| Crystal | Symmetry | Case | Theory | E<sub>vac</sub> − E<sub>VBM</sub> [eV] |
|---|---|---|---|---|
| Ca2LuSbO6 | R-3 | (11-20) surface, 5.7 Å film | PBEsol+D3 | 5.2 |